| Compound | Space group | Theory | net magnetization [Bohr magnetons per atom] |
|---|---|---|---|
| Y2CoGa3 | Cm | r2SCAN | 0.00 |